Simulation summary

Calculations on the Al interstitial (Al_i) in MgZnSe2 (magnesium zinc selenide) (#115) (ordered compound, μi set to the pure elements) with DFT-HSE06 (remark: a lower state may be missing; not checked against measurements) yield a formation energy with Fermi level in mid gap of 1.85 eV, a most stable charge with Fermi level in mid gap of 3 e, a formation energy with Fermi level at valence band top (charge +3) of -2.56 eV, a formation energy with Fermi level at valence band top (charge +1) of 1.11 eV, a formation energy with Fermi level at valence band top (charge 0) of 3.75 eV and a formation energy with Fermi level at valence band top (charge -1) of 6.54 eV.